{"formula": "ordered Hf₀.₂Ti₀.₈C", "sg": "C2/m", "case": "neutral vacant titanium site (site 1 of 2), 30 atoms per supercell, pure elements as reference", "xc": "r2SCAN+SOC", "remark": "doubtful: it includes the strain energy of another functional's geometry", "ΔE_f [eV]": 9.3}
{"formula": "gold gallium selenide AuGa₂Se₄", "sg": "P4̄2m", "case": "neutral vacant gallium site, 28 atoms per supercell, pure elements as reference", "xc": "SG4", "remark": "doubtful: it includes the strain energy of another functional's geometry", "ΔE_f [eV]": 2.1}
{"formula": "rubidium gold bromide Rb₄AuBr₃", "sg": "Cmmm", "case": "neutral oxygen at an interstitial site, 32 atoms per supercell, pure elements as reference", "xc": "r2SCAN+rVV10", "ΔE_f [eV]": -1.1}
{"formula": "intermetallic CuTi₂Bi₃", "sg": "P4̄m2", "case": "neutral antisite copper on the bismuth sublattice (8-fold site), 24 atoms per supercell, pure elements as reference", "xc": "r2SCAN+rVV10", "remark": "doubtful: it includes the strain energy of another functional's geometry", "ΔE_f [eV]": 1.6}
{"formula": "Al7As6Sb", "sg": "R3m", "case": "neutral As interstitial, 42-atom cell, from the pure elements", "xc": "GGA-PBEsol", "ΔE_f [eV]": 2.6}
{"formula": "intermetallic Ta₂Ru₅Al₃", "sg": "P1̄", "case": "neutral antisite aluminum on the tantalum sublattice, 30 atoms per supercell, pure elements as reference", "xc": "PET-MAD-S 1.6 (machine-learned potential)", "ΔE_f [eV]": 0.3}
{"formula": "intermetallic YHf₂Rh₃", "sg": "P4/mmm", "case": "neutral vacant yttrium site, 24 atoms per supercell, pure elements as reference", "xc": "r²SCAN", "ΔE_f [eV]": 2.5}
{"formula": "cadmium zinc oxide Cd₃Zn₄O₇", "sg": "R3m", "case": "neutral vacant cadmium site (site 2 of 3), 42 atoms per supercell, pure elements as reference", "xc": "r²SCAN", "ΔE_f [eV]": 5.4}
{"formula": "yttrium scandium nitride YSc₂N", "sg": "R3̄m", "case": "neutral vacant scandium site, 36 atoms per supercell, pure elements as reference", "xc": "HSE", "remark": "doubtful: it includes the strain energy of another functional's geometry", "ΔE_f [eV]": 2.6}
{"formula": "Zn₂Ba₂AsSbF₂", "sg": "P4mm", "case": "neutral vacant zinc site, 32 atoms per supercell, pure elements as reference", "xc": "mBEEF", "remark": "doubtful: it includes the strain energy of another functional's geometry", "ΔE_f [eV]": 1.2}
{"formula": "cesium yttrium fluoride Cs₃YF₆", "sg": "P1̄", "case": "neutral vacant fluorine site (site 3 of 3), 30 atoms per supercell, pure elements as reference", "xc": "HSE", "ΔE_f [eV]": 6.4}
{"formula": "Ta3Ti2VC6", "sg": "P-1", "case": "neutral N interstitial, 24-atom cell, from the pure elements", "xc": "LDA", "remark": "doubtful: it includes the strain energy of another functional's geometry", "ΔE_f [eV]": 2.8}